First-principles data

InGaAl2N3Sb in Pm, #6, on the lattice of InGaAl2N3As by r2SCAN meta-GGA => calculated VBM–CBM gap 0.00 eV
Mg2CdIr9 in Imm2 by r2SCAN meta-GGA => average bond length from Cd to its 12 closest atoms 2.774 Å
LiFePb2O6 in R3 by MACE-MPA-0 (machine-learned potential) => V/N 12.7 Å³ per atom
AuGaTe2 in I-42d, #122, +3.6% uniaxial strain along [110] by DFT (PBEsol) => lattice parameter a 6.323 Å, c lattice constant 11.95 Å, crystallographic density D_x 7.261 g/cm³, nearest-neighbor distance averaged over all atoms 2.665 Å, minimum first-shell coordination distance d_min of Ga 2.652 Å, distance from gallium to the furthest atom in its first coordination sphere 2.674 Å